Simulation summary

Q: What does HSE06 give for tetragonal Al4NAs2Sb (space group I-42m) (at a pressure of 0.5 GPa)?
A: The calculated E_g^dir is 1.702 eV.